Computed values

ThOSe [P4/nmm], (100) surface plane by PET-MAD, on structures that it relaxed and DFT didn't (remark: on (100), with the saddle 0.92 eV below the gas) → dissociative adsorption barrier of gas-phase H₂O (MLIP, on MLIP-relaxed structures) 0.00 eV
CoRuP [Pnma], (210) surface plane by PET-MAD (on structures that it relaxed, not DFT) → dissociative adsorption barrier of gas-phase H₂O (MLIP, on MLIP-relaxed structures) 0.27 eV, dissociation barrier of adsorbed H₂O (MLIP, on MLIP-relaxed structures) 0.85 eV